Computed values

Compound, System, Method, Remark, Lower limit of the base-10 logarithm of the rate of uptake on oxidised Cu relative to that on SiOCH at 150 °C, Upper limit of log10 of the uptake rate on oxidised Cu over that on SiOCH at 150 °C
"Cu2O(100) model of Cu native oxide (5.6 bridging OH nm⁻²) compared with the methylated amorphous SiO2 model of SiOCH (2.8 Si-CH3 nm⁻², 1.4 OH nm⁻²)", "initial uptake of bis(ethylcyclopentadienyl)ruthenium after the inhibitor acetylacetone (enol) (100 Pa; a full layer wherever it stays), precursor partial pressure 10 Pa", transition-state theory on optB88-vdW//r2SCAN+rVV10 (no better than guessing on published processes), "r2SCAN+rVV10 missed its lab check on sticking probabilities; first steps on ideal surfaces, not a film's selectivity; one patch of a glass that a learned potential made; the limits are for a further step that takes 1 s or no time; the slab may have a lower form; this approach missed its lab check on selectivity; uptake on SiOCH may be too high; uptake on oxidised Cu may be too low", -21.0, -10.8